Computed values

We ran PBEsol on AgCaYF6 (P3) (remark: doubtful) and found that its reciprocal of the direction-averaged inverse hole effective mass is 6.137 mₑ.
When SnZnSe2 (P63mc) is calculated with rVV10, the minimum optical phonon frequency ω_min at the Γ point (imaginary modes negative) is 20.73 cm^-1.